DFT-r2SCAN run on amorphous ternary oxide containing gallium and zinc in a mole ratio of 1 to 5, Zn atom (with a share of the trapped electrons; neighbours O at 1.97, 2.12 and 2.18 Å; nearest metal Zn at 2.46 Å; 1.78 Å from the defect) at an O vacancy holding one H (charge -1; as H on metal; the missing O was bonded to 4 Zn; nearest metals Zn at 1.6 Å, Zn at 1.8 Å, Zn at 2.1 Å, Zn at 2.3 Å and Zn at 3.1 Å) (remark: such values missed their lab check; a learned potential made the glass; it may ionize in a larger cell; metals trap two of the electrons, and in HSE06 such forms are almost never as stable as charge +1) finished: ⁶⁷Zn quadrupole coupling constant (C_Q) = -28.7 MHz, electric field gradient asymmetry parameter = 0.43
DFT-r2SCAN run on a-InGaZnO (In:Ga:Zn = 2:1:3), Zn atom (bonded to 4 O; 3.84 Å from the defect) at an O vacancy holding one H (charge -1; as H on metal; the missing O was bonded to 3 In and 1 Zn; nearest metals In at 2.0 Å, Zn at 2.4 Å, In at 2.4 Å, In at 2.5 Å and Zn at 2.9 Å) (remark: such values missed their lab check; a learned potential made the glass; metals trap two of the electrons, and in HSE06 such forms are almost never as stable as charge +1; includes a lasting rearrangement of the glass) finished: ⁶⁷Zn quadrupole coupling constant (C_Q) = 45.4 MHz, electric field gradient asymmetry parameter = 0.21
LAK on r²SCAN geometries run on amorphous In-Zn oxide (In:Zn = 1:2), Zn atom (bonded to 4 O; 3.04 Å from the defect) at an O vacancy holding two H (charge 0; as two H on metals; the missing O was bonded to 2 In and 2 Zn; nearest metals In at 2.1 Å, Zn at 2.2 Å, Zn at 2.4 Å, In at 2.8 Å and Zn at 3.0 Å) (remark: such values missed their lab check; a learned potential made the glass; includes a lasting rearrangement of the glass; the sign means little, as η is near 1) finished: ⁶⁷Zn quadrupole coupling constant (C_Q) = -16.5 MHz
LAK on r²SCAN geometries run on amorphous ternary oxide containing indium and zinc in a mole ratio of 1 to 5, Zn atom (bonded to 3 O; 3.72 Å from the defect) at an O vacancy (charge 0; the missing O was bonded to 4 Zn; nearest metals Zn at 1.6 Å, Zn at 1.7 Å, Zn at 1.8 Å, Zn at 2.0 Å and Zn at 3.4 Å) (remark: such values missed their lab check; a learned potential made the glass) finished: ⁶⁷Zn quadrupole coupling constant (C_Q) = 52.1 MHz
DFT-r2SCAN run on amorphous ternary oxide containing gallium and zinc in a mole ratio of 1 to 2, Zn atom (bonded to 3 O; to 4 O without the defect; 1.79 Å from the defect) at an O vacancy holding one H (charge -1; as H on metal; the missing O was bonded to 4 Zn; nearest metals Zn at 1.8 Å, Zn at 1.8 Å, Zn at 2.0 Å, Zn at 2.2 Å and Ga at 3.1 Å) (remark: such values missed their lab check; a learned potential made the glass; it may ionize in a larger cell; metals trap two of the electrons, and in HSE06 such forms are almost never as stable as charge +1) finished: ⁶⁷Zn quadrupole coupling constant (C_Q) = -21.9 MHz, electric field gradient asymmetry parameter = 0.30
DFT-r2SCAN run on a-InGaZnO (In:Ga:Zn = 1:3:6), Zn atom (bonded to 5 O; 2.70 Å from the defect) at an O vacancy with one H 2.9 Å away (charge -1; as H on metal; the missing O was bonded to 1 Ga and 2 Zn; the metals nearest to the vacant site are Ga at 1.5 Å, Zn at 1.7 Å, Zn at 1.8 Å, Zn at 2.7 Å and Ga at 3.3 Å) (remark: such values missed their lab check; a learned potential made the glass; metals trap two of the electrons, and in HSE06 such forms are almost never as stable as charge +1) finished: ⁶⁷Zn quadrupole coupling constant (C_Q) = 19.5 MHz, electric field gradient asymmetry parameter = 0.87
HSE06 on r²SCAN geometries run on amorphous Ga-Zn oxide (Ga:Zn = 1:1), Zn atom (bonded to 4 O; 3.06 Å from the defect) at interstitial H (charge -1; as a hydroxyl; nearest metals Zn at 2.5 Å, Ga at 2.5 Å, Zn at 2.5 Å, Ga at 2.6 Å and Ga at 3.0 Å) (remark: such values missed their lab check; a learned potential made the glass; metals trap two of the electrons; includes a lasting rearrangement of the glass) finished: ⁶⁷Zn quadrupole coupling constant (C_Q) = -4.8 MHz